Computed values

crystal  space group  case  measured  method  remark  result
ordered Ge0.1Si0.9  R3m  under uniaxial strain of +2% in the [1-100] direction  -  GFN1-xTB (tight binding)  -  reciprocal of the direction-averaged inverse hole effective mass 0.296 m_e
ordered CuBr0.5I0.5  R3m  -  -  PET-OMat-S (machine-learned potential)  without LO-TO splitting  highest Γ-point phonon frequency 153 cm^-1
chalcopyrite CuInSe2  I-42d  +2% biaxial strain in the (001) plane, other dimensions held  -  DFT (PBE)  -  mean nearest-neighbour distance 2.535 Å; minimum first-shell distance around Se 2.486 Å; d_max from Se to its first coordination shell 2.682 Å
cubic calcium titanate  Pm-3m  -  -  WC  -  electron effective mass m* 0.54 m_e
HfZrN2  P-6m2  -  -  LAK  doubtful  ⟨vF⟩ 4.609 10⁵ m/s
Al2AsSb  P4/mmm  -  -  PET-MAD-S 1.6 (machine-learned potential)  -  lowest optical phonon frequency at Γ (imaginary shown as negative) -88.20 cm^-1
In4PSb3  Pmm2  -  -  DFT (PBEsol)  -  a 4.493 Å; b 9.007 Å; unit-cell parameter c 6.347 Å; ρ 5.531 g/cc; mean nearest-neighbour distance 2.690 Å
LiCl  P63mc  -  LiCl (rock salt, Fm-3m): band gap = 9.4 eV (mostly low-temperature values)  HSE06+D3(BJ)  -  calculated minimum direct band gap 7.401 eV